Computed values

Crystal & Space group & Case & Functional & Remark & Result \\
\hline
YCrO3 & Pnma & -1% biaxial strain in the (100) plane & DFT (r2SCAN) & not the ground state & longest center-to-vertex distance in the Y coordination polyhedron 2.620 angstrom; strain component in the direction normal to (100) 0.885 % \\
BaY₂MnO₅ & Immm & [100] axis strained uniaxially by +1.6% & DFT-PBEsol & - & longest center-to-vertex distance in the Y coordination polyhedron 2.436 angstrom \\
La2YAl3O9 & Cmmm & - & DFT-PBEsol & - & longest center-to-vertex distance in the Y coordination polyhedron 2.646 angstrom \\
InScY$_{6}$N$_{8}$ & C2/m, #12 & [001] axis strained uniaxially by +1.5% & DFT-PBE & - & longest center-to-vertex distance in the Y coordination polyhedron 2.477 angstrom; strain averaged over the two transverse directions -0.318 % \\
YLuSi2O7 & C2 & +2.25% uniaxial strain along [010] & DFT-PBEsol & - & longest center-to-vertex distance in the Y coordination polyhedron 2.334 angstrom; strain averaged over the two transverse directions -0.725 % \\
Y$_{2}$GeSiO$_{7}$ & Pm, #6 & biaxially strained by -2% in the (001) plane & DFT-PBE & - & longest center-to-vertex distance in the Y coordination polyhedron 2.555 angstrom; strain component in the direction normal to (001) 1.520 % \\
LuYIn4Ga2 & Pmm2 & - & DFT-PBEsol & - & longest center-to-vertex distance in the Y coordination polyhedron 3.184 angstrom \\
AlGa$_{2}$YN$_{4}$ & Pm, #6 & biaxially strained by -2.4% in the (001) plane & DFT (LDA) & - & longest center-to-vertex distance in the Y coordination polyhedron 2.266 angstrom; strain component in the direction normal to (001) 2.184 % \\
Y2Sc3N5 & C2/m & +3% uniaxial strain along [100] & DFT-PBEsol & - & longest center-to-vertex distance in the Y coordination polyhedron 2.416 angstrom; strain averaged over the two transverse directions -0.534 % \\
Ta$_{2}$LuYO$_{8}$ & C2, #5 & biaxially strained by -2.4% in the (001) plane & DFT (r2SCAN) & - & longest center-to-vertex distance in the Y coordination polyhedron 2.405 angstrom; strain component in the direction normal to (001) 2.156 % \\
Y6ScGaN8 & C2/m & +1% uniaxial strain along [001] & DFT-PBE & - & longest center-to-vertex distance in the Y coordination polyhedron 2.488 angstrom; strain averaged over the two transverse directions -0.213 % \\